MnAl2O4 spinel in Fd-3m, transition: Néel / r2SCAN+U fit to orders / mean-field Néel temperature by the fit to orders: 99 K / Curie-Weiss temperature by the fit to orders: -120 K / magnon bandwidth by the fit to orders: 10 meV / magnon speed by the fit to orders: 3.1 km/s; vs experiment: Curie-Weiss temperature = -158 K (spinel)